Computed values

TiW2Rh9 in P4/mmm, no. 123 was studied in DFT-r2SCAN (remark: metallic, and in good metals electrons carry most of the heat), where its Pugh's ductility index (B/G) equals 1.70, its longitudinal sound velocity vL equals 6.22 km/s, its shear sound velocity equals 3.57 km/s, its mean sound velocity vm equals 3.96 km/s, its T_Debye equals 489 K and its κph,min equals 1.3 W/m·K. Within DFT-r2SCAN, Zr6SnTe in Pm-3, no. 200 (remark: metallic, and in good metals electrons carry most of the heat) is found to have a Pugh's ductility index (B/G) of 2.94, a longitudinal sound velocity vL of 4.58 km/s, a shear sound velocity of 2.22 km/s, a mean sound velocity vm of 2.49 km/s, a T_Debye of 264 K and a κph,min of 0.64 W/m·K.